B3AsSe2 [P-3m1] by r2SCAN+rVV10 -> shear modulus 46 GPa, Young's modulus 109 GPa